With r2SCAN, we obtain for a Ta3La gate electrode on a-HfO2 (remark: a learned potential made the glass; this method failed a lab check: effective work function on HfO₂) an effective work function of 3.26 eV.
Calculations on MgGa2SnN4 (Pmn21) with r2SCAN+rVV10 yield a formation energy of -0.62 eV per atom.
Calculations on a-Ca2Sc2O5 on a GaN substrate with r2SCAN with hybrid band edges (remark: a learned potential made the glass; this method failed a lab check: barrier for electrons) yield an electron barrier of 1.50 eV.
With r2SCAN+rVV10 with HSE06 band edges, we obtain for Cmcm TiSi2(001) on Cmce P(010) (remark: this method failed a lab check: a barrier's change between two metals on one substrate) an electron barrier of 0.396 eV and a hole barrier of -0.00286 eV.
Calculations on 1L-WSSe (S side down)/Zr(0001) with r2SCAN+rVV10 (remark: the sheet didn't stay whole) yield a unrelaxed work of separation of 2.75 J/m², a spacing of 1.81 Å, a work function of the contact of 4.38 eV and a change of vacuum level on adding the sheet of -0.458 eV.
With r2SCAN, we obtain for a Ba3Al gate electrode on a-ZrO2 (remark: a learned potential made the glass; this method failed a lab check: effective work function on HfO₂) an effective work function of 3.53 eV.
With r2SCAN+rVV10, we obtain for Fm-3m Co2FeSi(111) on Fm-3m PtIn2(111) a work of separation of 2.79 J/m², a shortest distance across of 2.52 Å and a contact potential of 0.436 eV.
With r2SCAN+rVV10 with HSE06 band edges, we obtain for a B1 KF(100)/trigonal Si3N4(10-10) junction a valence offset (film less substrate) of -3.01 eV and a conduction offset (film less substrate) of -0.752 eV.
With r2SCAN+rVV10 with HSE06 band edges, we obtain for TiAl3-type NbGa3(001)/monoclinic Ga2Se3(010) (remark: this method failed a lab check: a barrier's change between two metals on one substrate) an electron barrier of 0.788 eV and a hole barrier of 1.27 eV.
Calculations on a tetragonal TiSb2(101)/rhombohedral AgInO2(01-12) junction with r2SCAN+rVV10 (remark: this method failed a lab check: work of separation) yield a work of separation of 1.19 J/m².
Calculations on a cubic La(110)/body-centered cubic W(110) junction, fit 2 with r2SCAN+rVV10 yield a work of separation of 3.02 J/m², a shortest distance across of 2.85 Å and a contact potential of -2.06 eV.
Calculations on W(110) on a ThO2(110) (fluorite structure) substrate with r2SCAN+rVV10 with HSE06 band edges yield an electron barrier of 2.15 eV.
With r2SCAN+rVV10, we obtain for a tetragonal Sn(100)/B2 TbZn(111) junction, fit 3 a work of separation of 2.10 J/m², a shortest distance across of 2.71 Å and a contact potential of 0.475 eV.
Calculations on Fm-3m Pt(100) on P4/mmm FePt(100), fit 4 with r2SCAN+rVV10 yield a work of separation of 4.76 J/m², a shortest distance across of 2.51 Å and a contact potential of 1.88 eV.
With r2SCAN+rVV10 with HSE06 band edges, we obtain for cubic Sr3SnO(110)/monoclinic As2Se3(010) (remark: this method failed a lab check: a barrier's change between two metals on one substrate) an electron barrier of 0.591 eV and a hole barrier of 1.37 eV.
With r2SCAN+rVV10, we obtain for I41/amd Sn(110) on I4/mmm Ca4As2O(001) (remark: this method failed a lab check: work of separation) a work of separation of 0.725 J/m².